First-principles data

We ran r2SCAN meta-GGA on ErGa2 (P6/mmm) and found that its Vzz(Ga) is 0.60 ×10²¹ V/m², its electric field gradient asymmetry η at the gallium nucleus is 0.00, its Ga quadrupolar coupling constant CQ (absolute value) is 2.49 MHz and its highest nuclear quadrupole resonance frequency of gallium is 1.24 MHz.
When SrCa2Fe6As6 (C2/m) is calculated with r2SCAN meta-GGA, the Sr 4d PDOS at EF (states/eV/Sr atom) is 0.067, the Ca 3d PDOS at EF (states/eV/Ca atom) is 0.060, the Fe 3d PDOS at EF (states/eV/Fe atom) is 0.15, the As 4s PDOS at EF (states/eV/As atom) is 0.006 and the As 4p PDOS at EF (states/eV/As atom) is 0.047.
We ran r2SCAN meta-GGA on MnFeAl (Pnma) and found that its Vzz(Al) is 1.21 ×10²¹ V/m², its electric field gradient asymmetry η at the aluminum nucleus is 0.75, its Al quadrupolar coupling constant CQ (absolute value) is 4.29 MHz and its highest nuclear quadrupole resonance frequency of aluminum is 1.18 MHz.
We ran r2SCAN meta-GGA on PaVO4F (C2/m, No. 12) and found that its 2p orbital population per O atom (occupied states) is 4.7, its band center ε_2p − E_VBM of occupied O states is -4.65 eV, its 2p orbital population per F atom (occupied states) is 5.4 and its band center ε_2p − E_VBM of occupied F states is -5.71 eV.
We ran r2SCAN+rVV10 on C14H12Cl2O2 (P-1, No. 2) and found that its 2p orbital population per C atom (occupied states) is 2.7, its band center ε_2p − E_VBM of occupied C states is -5.42 eV, its 1s orbital population per H atom (occupied states) is 0.7, its band center ε_1s − E_VBM of occupied H states is -5.95 eV, its 2p orbital population per O atom (occupied states) is 4.4 and its band center ε_2p − E_VBM of occupied O states is -4.34 eV.
When Sc2RhPd (P4/mmm) is calculated with r2SCAN meta-GGA, the volume is 17.2 Å3/atom.
When Na3OsN3 (Cmcm, No. 63) is calculated with r2SCAN meta-GGA, the hole effective mass along the c axis is 3.8 m_e, the effective mass of holes in the a direction is 7.8 m_e and the hole mass along the b-axis is 17 m_e.
We ran r2SCAN meta-GGA on LiBaLuS3 (Cmcm) and found that its effective electron mass in the a direction is 0.30 m_e, its electron effective mass along [010] is 0.58 m_e and its electron effective mass along c is 0.81 m_e.
When Eu6CrSi2S14 (P3, No. 143) is calculated with r2SCAN meta-GGA, the net magnetic moment μ is 1.74 μB per atom.
When MgRhAl11 (C2/m) is calculated with r2SCAN meta-GGA, the product of resistivity and electron mean free path along the least favourable axis is 15.6 ×10⁻¹⁶ Ω m².
We ran r2SCAN meta-GGA on Ba2MgPd4Ga3 (P-4m2, No. 115) and found that its 4p orbital population per Ga atom (occupied states) is 2.3 and its DOS-weighted average of E − EF over occupied Ga 4p states is -2.52 eV.
When Sr2Pd6ZnB (R-3m, No. 166) is calculated with r2SCAN meta-GGA, the minimum Pd–B interatomic distance is 2.09 angstrom, the minimum Pd–Zn interatomic distance is 2.58 angstrom and the minimum Sr–Pd interatomic distance is 3.08 angstrom.